Within HSE06 hybrid DFT, GaP(110)/AlInP2(100) [zincblende (110)], fit 3 (remark: this method missed its lab check) is found to have a VBO (GaP − AlInP2) of 0.10 eV and a CBO (GaP − AlInP2) of 0.13 eV.
Within r2SCAN+rVV10 with HSE06 band edges, SrCO3(101)/BeSe(100) is found to have a VBO (SrCO3 − BeSe) of -3.36 eV and a CBO (SrCO3 − BeSe) of -0.29 eV.